## Tl$_2$PdSe$_2$ [Pbam]
HSE06+D3 results
mean atomic volume: 24.4 Å³ per atom